When a pristine Si-O bond near the interface of HfO₂/SiO₂ on Si-lattice-strained Si₀.₇₅Ge₀.₂₅(001) (1.7 Å into the amorphous SiO2 from interface 1, the upper (001) face of Si0.75Ge0.25 against SiO2, total charge 0, reaction: among the atoms of Si-O + H2, a step that breaks Hf-H and H-H and forms O-H and Si-H) is calculated with HISS (remark: one path at one site in one model; a more direct path may be much lower; not checked against measurements), the ΔE‡ (forward) is 3.09 eV and the energy of the transition state relative to the final state is 1.07 eV.

We ran DFT-PBEsol on Mg substituting for Co at the coincidence interface of Si-terminated CoSi2(111) with N-terminated WC-type TaN(0001) (one solute atom per 0.86 nm², matched at 7:12 surface cells, rotated by 10.9°, TaN strained by -2.2% and -2.2%) (remark: not checked against measurements; an idealized interface, with no sites tried inside the TaN; may depend strongly on the coverage; a lower structure may exist; the clean interface may be only metastable; the solute relaxes over 1 Å off that site) and found that its segregation energy from its most stable form, off the lattice sites beside an empty Co site, in bulk CoSi2 (negative if bound) (most stable site) is -3.29 eV.

We ran r²SCAN on HSE06 geometries on the Re_Si defect in β-Si₃N₄ in P6₃/m, No. 176 (charge +1, spin 1, about Cs symmetry, nucleus: Si with 4 N at 1.72 to 1.74 Å, 3.09 Å from the atom with the most spin, mean of 2 alike) (remark: the isotropic part lacks core polarization) and found that its isotropic ²⁹Si hyperfine parameter A_iso is -12.1 MHz and its axial component b of the ²⁹Si hyperfine tensor (A∥ = a + 2b) is -0.85 MHz.

We ran HSE06 on r²SCAN+rVV10 geometries on layered hexagonal (held flat) AlN with Sb on 4.17% of the cation sites (stress-free, one quasi-random Al46Sb2N48 cell) (remark: not checked against measurements) and found that its energy referenced to the wurtzite polymorph is 271.8 meV per formula unit.

We ran DD-r²SCAN on the (Oᵢ + Nᵢ) complex in diamond cubic Si (net spin 1 μB at charge 0 and 0 μB at charge -1) (remark: one charge is never the lowest (negative U); such values missed their lab check) and found that its reorganisation energy λ for q = 0, starting at the q = -1 equilibrium geometry is 0.22 eV, its electron–phonon coupling strength (Huang–Rhys factor) in charge state 0, from the geometry of charge state -1 is 11, its 1D effective phonon energy ħΩ, charge 0, 0/-1 CCD is 20 meV, its reorganisation energy λ for q = -1, starting at the q = 0 equilibrium geometry is 0.18 eV, its electron–phonon coupling strength (Huang–Rhys factor) in charge state -1, from the geometry of charge state 0 is 9.0 and its 1D effective phonon energy ħΩ, charge -1, 0/-1 CCD is 19 meV.

We ran transition-state theory on r²SCAN+rVV10 with PBEsol's prefactor on a single Zr adatom at an A step (with a square microfacet) of Pt(111) (remark: this method missed its lab check on barriers; the adatom is metastable, as it's lower once it enters or rearranges the surface; the slab's magnetism may be an artefact) and found that its single-path rate of terrace migration by hopping at 25 °C is 1.4e+10 s⁻¹, its single-path rate of terrace migration by hopping at 100 °C is 4.1e+10 s⁻¹ and its single-path rate of terrace migration by hopping at 250 °C is 1.4e+11 s⁻¹.

We ran DD-r²SCAN on the (V_O + Sr_Hf) complex in HfO₂ in Pca2₁, No. 29 (in its lowest form at each charge) (remark: not checked against measurements) and found that its trace of the relaxation volume tensor for q = -1, EF at the VBM is 9.4 Å³ and its ΔV_rel (q = -1, EF = EC) is 7.5 Å³.

We ran G0W0@ωB97X-D3(BJ)//ωB97X-D3(BJ) on gaseous SiCl2BrI (name: bromodichloroiodosilane) and found that its electron binding energy of occupied level 1, numbered downward from the highest with degenerate levels taken together is 10.4 eV, its electron binding energy of occupied level 2, numbered downward from the highest with degenerate levels taken together is 11.4 eV, its electron binding energy of occupied level 3, numbered downward from the highest with degenerate levels taken together is 11.5 eV, its electron binding energy of occupied level 4, numbered downward from the highest with degenerate levels taken together is 11.9 eV, its electron binding energy of occupied level 5, numbered downward from the highest with degenerate levels taken together is 12.4 eV and its electron binding energy of occupied level 6, numbered downward from the highest with degenerate levels taken together is 12.9 eV.

We ran DFT-r2SCAN on an O atom (neighbours Zn at 1.97 Å (which has 4 O), In at 2.06 Å (4 O), In at 2.10 Å (5 O); 2.43 Å from the defect) at an O vacancy holding one H (charge +1; as H on metal; the missing O was bonded to 2 In and 2 Zn; nearest metals Zn at 1.9 Å, In at 2.2 Å, In at 2.4 Å, Zn at 2.7 Å and Zn at 3.6 Å) in amorphous InZnO_x (In/Zn = 1/5) (remark: such values missed their lab check; a learned potential made the glass) and found that its C_Q(¹⁷O) is 5.40 MHz and its quadrupolar asymmetry parameter ηQ is 0.46.

We ran PBE0-D3(BJ)/SMD//B3LYP-D4 on the aqueous cleavage of the Si-B bond of SiH2(OH)-BH3⁻ (a cluster model of boron-doped silicon) by F⁻ with NH4⁺ (3 further explicit waters, etchant at 1 mol/L, its parts already together, direct path with no adduct) (remark: this method missed its lab check) and found that its Gibbs free energy barrier at 25 °C (largest rise from the reactants or any preceding minimum) is 116.5 kJ/mol and its log10 of the Eyring rate constant per bond (s⁻¹) at 25 °C and 1 M preassociated etchant is -7.6.

We ran BEEF-vdW on rescaled rev-vdW-DF2 geometries on outward migration of oxygen at Rh(100) (the most weakly bound atom of an adsorbed layer of 10.4 O atoms/nm² (6 per cell), with the others left on the surface, from its most stable site 2.15 to 4.3 Å deep to that up to 2.15 Å deep) (remark: not checked against measurements; the layer reconstructs the surface, and other reconstructions may be lower; not the effective barrier, as the route passes a lower minimum that would trap the atom) and found that its saddle-point energy relative to the initial site, ZPE not included is 1.01 eV.

When interstitial O in hexagonal La2O3 in P-3m1 (net spin 0 μB at charge 0 and 1 μB at charge -1, in a metastable form at charge -1) is calculated with DD-r²SCAN (remark: one charge is never the lowest (negative U); the host also self-traps holes; such values missed their lab check), the vertical emission energy for radiative capture of a hole by the defect in charge state -1 is 4.41 eV.

We ran DFT-r2SCAN on N on As's site next to a vacancy of Ga in zinc-blende GaAs in F-43m (charge -1, C3v symmetry, local vibrational mode: the 2nd highest of 2) (remark: the ground state's spin is unsure; the cell may be too small) and found that its isotopic shift in harmonic frequency on replacing the defect's ¹⁴N with ¹⁵N is -5.3 cm-1.

We ran DFT-HSE06 on the Nb_In defect in w-InN and found that its nearest-neighbour Nb–N distance, charge state +2 is 1.95 Å and its off-center distance of the Nb dopant, charge state +2 is 0.01 Å.

We ran ωB97M-V/SMD//B3LYP-D4 on HF₂⁻-mediated Ge–O bond scission in the GeO₂ model cluster Ge(OGeH₃)(OH)₂-OGeH₃ in water (3 further explicit waters, etchant at 1 mol/L, associative path) (remark: this method missed its lab check) and found that its Gibbs free energy barrier at 25 °C (largest rise from the reactants or any preceding minimum) is 29.9 kJ/mol, its lg(k/s⁻¹) per bond from Eyring theory at 25 °C and c(etchant) = 1 mol/L is 7.6 and its log k2 (Eyring, per bond, k2 in M⁻¹ s⁻¹, 25 °C, infinite dilution) is 7.6.

When a 2D SnSiSeTe sheet with the SnS prototype structure, Si and Se on the upper face and Sn and Te on the lower face (uniform polarization reversal at fixed lattice, s is the path length over all atoms) is calculated with r²SCAN+rVV10 (remark: not checked against measurements; the gap closes away from the polar form, so it's sensitive to the k-mesh), the relative energy at path length s = 1.87 Å (initial state taken as zero) is 293.6 meV per 4-atom cell, the relative energy at path length s = 2.13 Å (initial state taken as zero) is 90.2 meV per 4-atom cell and the relative energy at path length s = 2.4 Å (initial state taken as zero) is 0.0 meV per 4-atom cell.